| Compound | System | Method | Remark | Reaction energy (from the separated reactants to the adsorbed products, before desorption) [eV] |
|---|---|---|---|---|
| α-cristobalite SiO2(101) surface with 4.9 single silanol groups/nm² | reaction Ga-O-H* + SiH(NMe2)3 → Ga-O-SiH(NMe2)2* + HNMe2 (next cycle's ligand exchange; following O-H* + GaMe3 → O-GaMe2* + CH4 and then O-GaMe2* + H2O → O-GaMe(OH)* + CH4 and then O-GaMe(OH)* + H2O → O-Ga(OH)2* + CH4; the grafted Ga is bonded to one O and one OH of the surface), calculated in a cell of 1.63 square nanometers | r²SCAN+rVV10 | not checked against measurements; the by-product is still bonded; the starting surface has a lower form | -0.97 |